crystal & system & method & remark & result \\
\hline
hydroxylated (0001) surface of wurtzite ZnO with 5.6 bridging OH groups per nm² & S atom (in SH; bonded to H, and to Zn of the surface) of the adsorbed product of the step OH* + H2S → SH* + H2O, surface concentration Γ = 0.92 nm⁻² & r²SCAN ΔSCF on r²SCAN+rVV10 geometries & its lab check passed, but had no case like this; the slab has an unscreened polarization field; the slab's own field lowers the top's lines by roughly 0.2 eV against the substrate's; the product may have lower forms & S 2p3/2 core-level binding energy (CLBE, from the surface's pre-adsorption vacuum level, aligned to one measured peak) 164.90 eV \\
zinc-blende ZnS(110) with one H$_2$S per outermost Zn, two thirds intact and one third as SH + H & surface S atom (bonded to H and Zn; accepting an H bond from O, donating an H bond to S; 0.1 Å above the adsorbate-free surface's top heavy atom) beside reacted O3 (split into HO2 (with H from the slab, on S) and HOS (with SH from the slab, on Zn)), surface concentration Γ = 0.82 nm⁻² & HSE06 ΔSCF on r²SCAN+rVV10 geometries & its lab check passed, but had no case like this; the surface is metastable, as it has a lower form; other products may be lower & S 2p3/2 core-level binding energy (CLBE, from the surface's pre-adsorption vacuum level, aligned to one measured peak) 166.38 eV; sulfur 2p3/2 core-electron binding energy shift (ΔCEBE) from the same level in the substrate 0.02 eV \\